DFT results

α-cristobalite SiO2(101) with 4.9 single silanols per nm², reaction O-SiH(NMe2)2* + OH → O-SiH(NMe2)(OH)* + NMe2 (ligand's substitution by a radical; following O-H* + SiH(NMe2)3 → O-SiH(NMe2)2* + HNMe2; the grafted Si is bonded to one O of the surface), 1.63 nm² cell; r2SCAN+rVV10; TS bond length of the new Si-O bond 1.69 Å; saddle-point distance R(Si···N) of the bond broken in the reaction 2.41 Å